Simulation summary

crystal & space group & case & functional & vacuum work function [eV] & experiment \\
\hline
CaPrCo$_{4}$P$_{4}$ & P4/mmm & (001) slab & r²SCAN & 1.74 & - \\
Sr$_{3}$LaO$_{4}$ & I4/mmm & (105) slab & r²SCAN & 2.78 & - \\
BiScGaO4 & R-3m & (01-15) surface & r²SCAN & 3.20 & - \\
Mo$_{4}$N$_{2}$H & P$\bar{3}$m1 & (01$\bar{1}$1) slab & r²SCAN & 4.32 & - \\
LiGa$_{2}$Al & P4/mmm & (100) slab & r²SCAN & 3.89 & - \\
Mn$_{3}$CoPd$_{2}$ & P$\bar{3}$m1 & (10$\bar{1}$3) slab & r²SCAN & 4.16 & - \\
YSi3 & I4/mmm & (100) surface & r²SCAN & 4.31 & - \\
tungsten diboride & Pmmn & (110) slab & r²SCAN & 4.69 & - \\
Rh3AlBi2 (0001) & P-62m & - & r²SCAN+rVV10 & 4.25 & - \\
Hf2Si3 & Pmmn & (112) surface & r²SCAN+rVV10 & 4.37 & - \\
Zr3GaO & Cmcm & (130) surface & r²SCAN & 3.76 & - \\
Sc$_{5}$TiB$_{8}$O$_{2}$ & P2/m & (11$\bar{3}$) slab & r²SCAN & 3.39 & - \\
BaTaO$_{3}$ & Pm$\bar{3}$m & (111) slab & r²SCAN+rVV10 & 2.57 & - \\
WMo$_{2}$Tc$_{3}$Al & P4/mmm & (110) slab & r²SCAN & 4.76 & - \\
magnesium plumbide & P4$_{2}$/mnm & (210) slab & r²SCAN & 3.96 & - \\
lanthanum monosulfide & P6$_{3}$/mmc & (10$\bar{1}$0) slab & r²SCAN & 3.12 & LaS (phase not stated): work function = 4.15 eV (1700 K, thermionic emission) \\
Sc3B4O & R-3m & (01-15) surface & r²SCAN & 3.16 & - \\
YMg$_{3}$Rh & P2$_{1}$/m & (011) slab & r²SCAN & 3.35 & - \\
Pd$_{4}$ZnAl$_{3}$ & I4/mmm & (116) slab & r²SCAN & 4.59 & - \\
NiCuAl4 & P4/mmm & (101) surface, no spin & r²SCAN & 4.22 & - \\
Ac4Si3 & I-43d & (100) surface & r²SCAN & 1.99 & - \\
Ba$_{2}$MgTaO$_{6}$ & Fm$\bar{3}$m & (211) slab & r²SCAN+rVV10 & 5.03 & - \\
Hf$_{2}$Ni$_{2}$Sn & P4$_{2}$/mnm & (101) slab, different cut, spin-unpolarized & r²SCAN & 3.89 & - \\
W$_{5}$Mo & Cmmm & (110) slab & r²SCAN+rVV10 & 4.09 & - \\